Computed values

r2SCAN run on sulvanite Cu3TaS4, neutral Cu_Ta center, supercell size: 32 atoms finished: total spin moment m_s of the cell = 2 Bohr magnetons, highest spin magnetic moment among all atomic sites = 0.279 Bohr magnetons
PBE run on Cs4PBr (space group R-3m, No. 166), neutral V_Br center, pure-element reservoirs, 24-atom supercell finished: ΔE_f = 3.84 eV
PET-MAD-S 1.6 (machine-learned potential) run on ordered Sn0.5Ge0.5 (10-10) surface (space group P-3m1, No. 164), film thickness: 11.3 Å, termination: H finished: E_surf with the bulk solid and H2 molecules as reference states = 0.285 J/m2
PBE run on FeCoB (space group Pbcm, No. 57) finished: unit-cell edge length a = 5.026 Å, unit-cell edge length b = 5.031 Å, lattice constant c = 4.204 Å, crystallographic density D_x = 7.847 g cm⁻³, mean nearest-neighbour distance = 2.132 Å, shortest nearest-neighbor distance = 2.102 Å